First-principles data

crystal  symmetry  method  smallest centre-to-centre separation of a waveguide pair at λ = 633 nm [nm]
Pb4Zr3TiO12  Pm, no. 6  MPB, on r²SCAN with the gap of HSE06  784